Calculated properties

C-covered Al3Ti(110) surface with Al termination (atomic C adlayer), 1.4 nm² cell
functional: rev-vdW-DF2
remark: not checked against measurements; the surface itself rearranges; lies above a mixture of thinner and denser layers in rev-vdW-DF2
average formation energy per adsorbate at a coverage of 2.1 nm⁻², relative to gas-phase CH4 and H2: 2.05 eV
average formation energy per adsorbate at a coverage of 4.3 nm⁻², relative to gas-phase CH4 and H2: 1.83 eV

aqueous cleavage of the Si-C bond of Si(OH)3-CH2SiH3 (a cluster model of SiC or SiCO) by HF with H3O⁺, 3 further explicit waters, etchant at 1 mol/L, its parts already together, dissociative path
functional: r2SCAN-D4/SMD//B3LYP-D4
remark: this method missed its lab check; no saddle was found, so a constrained structure stands in for it
Gibbs energy of the second transition state relative to the separated reactants (Si-C breaks, 25 °C): 130.9 kJ/mol

an isolated pair of neutral B and P atoms, lowest electronic state found, spin-unrestricted
functional: scalar-relativistic r2SCAN
twice the total spin projection (2S_z) at 1.4 Å: 0.00
twice the total spin projection (2S_z) at 1.5 Å: 2

Ir(111) with one fcc-bound O atom per four top-layer Ir atoms (2×2 periodicity), C atom (in C4H10Al; bonded to 3 H and C; one of 2 alike) of reacted AlEt3 (split into C4H10Al (on Ir and O) and C2H5 (on O)), coverage 0.98 per nm²
functional: r2SCAN+rVV10
remark: other products may be lower
minimum C–H bond length: 1.09 Å
largest bond length d(C–H): 1.10 Å
r(C-C): 1.53 Å
height above the topmost non-hydrogen atom of the adsorbate-free surface: 2.5 Å

C at the coincidence interface of Ir(111) with Ta-terminated WC-type TaN(0001), one solute atom per 1.02 nm², matched at 16:13 surface cells, rotated by 13.9°, TaN strained by 2.7% and 2.7%
functional: r²SCAN
remark: not checked against measurements; an idealized interface, with no sites tried inside the TaN
impurity segregation energy at the preferred site with respect to an interstitial position in bulk Ir (negative = exothermic): -2.22 eV

gaseous W(PF3)3, name: tris(trifluorophosphine)tungsten
functional: ωB97X-D3(BJ)
q_Hirshfeld(W): 0.22 e
Hirshfeld charge on each trifluorophosphine ligand: -0.07 e

InGaZnO4 (indium gallium zinc oxide) (#10), O-site vacancy next to Si replacing Ga, with its cations ordered, on the O site with 1 Ga + 3 In neighbours at a mean 2.15 Å, net spin 1 μB at charge +2 and 0 μB at charge +1, in a metastable form at charge +1
functional: DD-r2SCAN
remark: one charge is never the lowest (negative U); the pair isn't bound at some charges
(2+/+) defect level above the top of the valence band: 3.32 eV
(2+/+) defect level below the bottom of the conduction band: 0.76 eV

freestanding ZrO2 membrane with (110) faces and 8 cation layers, derived from the monoclinic P21/c polymorph, 2×1 cell, bare
functional: r2SCAN+rVV10
remark: not checked against measurements
tensile surface stress along the 10.58 Å in-plane lattice vector (compression negative): -2.69 N/m
diagonal component of the surface stress tensor perpendicular to the 10.58 Å lattice vector (tension taken as positive): 1.63 N/m
magnitude of the shear component of the surface stress along the 10.58 Å axis: 0.20 N/m

(Zn, Sn)-codoped w-AlN with Zn on 25% and Sn on 25% of cation sites, stress-free, one quasi-random Al24Zn12Sn12N48 cell
functional: r²SCAN
ε⊥(0) relative to c at fixed strain: 10.27
low-frequency dielectric constant for E ∥ c, clamped cell: 11.76

3C-SiC (F-43m), Te on C's site, charge +1, 1 unpaired electron
functional: r²SCAN
nearest-neighbor Te–Si distance (4 Si atoms): 2.36 Å
Te–Si bond-stretching stiffness for each of the 4 Si atoms closest to Te: 13.7 eV/Å²

Ti at the Σ3 (111)[1-10] symmetric tilt grain boundary (coherent twin) in fcc Rh, substituting for Rh, 1.33 solute atoms per nm²
functional: PBEsol + Landauer transport
remark: the same calculation in r2SCAN missed its lab check on pure metals' clean boundaries; may not be converged
ΔRA relative to the clean boundary: 0.0703 fΩ m²
ASR (area-specific resistance): 0.148 fΩ m²
average reflection probability R: 24.6 %
specific Landauer conductance (per unit area): 1.659 ×10¹⁵ S/m²

zinc-blende InP (F-43m), Fe on In's site, neutral, 5 unpaired electrons, 1e20 defects/cm³
functional: HSE06 (partly with r2SCAN force constants) + T-matrix and Boltzmann transport
remark: the same calculation in r2SCAN missed its lab check; leaves out scattering by the defect's spin or reorientation
mode-averaged phonon-defect scattering rate at ν = 0.5 THz: 0.023 ns⁻¹
mode-averaged phonon-defect scattering rate at ν = 1 THz: 0.47 ns⁻¹
mode-averaged phonon-defect scattering rate at ν = 1.5 THz: 3.3 ns⁻¹
mode-averaged phonon-defect scattering rate at ν = 2 THz: 17 ns⁻¹
mode-averaged phonon-defect scattering rate at ν = 3 THz: 68 ns⁻¹

hexagonal gallium mononitride, interstitial Ni, charge +2, spin 1, about C3v symmetry, nucleus: Ga with 4 N at 1.84 to 2.06 Å and 1 Ni at 2.29 Å, 2.29 Å from the atom with the most spin, mean of 3 alike
functional: DD-PBE0 on HSE06 geometries
remark: the isotropic part lacks core polarization
A_iso(⁶⁹Ga): -18.8 MHz
⁶⁹Ga anisotropic hyperfine parameter b (A∥ = a + 2b): 0.63 MHz

gas-phase reaction GeCl3(NEt2) → GeCl3(NHEt) + C2H4
functional: CCSD(T)//PBE0-D3(BJ)
remark: not checked against measurements
reaction enthalpy change, ΔH_rxn (298 K): 73.6 kJ mol⁻¹

gas-phase ion-pair formation e⁻ + AlMe(NEt2) → AlMe⁺ + NEt2⁻ + e⁻
functional: CCSD(T)//ωB97X-D3(BJ)
remark: not checked against measurements
thermochemical reaction threshold ΔE(0 K): 9.48 eV

Pca2_1 Hf0.5Zr0.5O2 (001) slab in vacuum (8 cation layers), polar axis c, Hf and Zr in alternate planes, with 1 × (OH⁻ added on the positive face and H⁺ added on the negative face) per 26 Å² cell
functional: r2SCAN on r2SCAN+rVV10 geometries
remark: not checked against measurements
γ_surf (mean of both faces, relative to the crystal and free H2O at 0 K): 1.28 J m⁻²
energy with respect to the bulk monoclinic (P21/c) phase and isolated H2O at 0 K: 320.1 meV per cation
relative energy of the parent bulk polymorph, referenced to bulk monoclinic P21/c: 55.3 meV per cation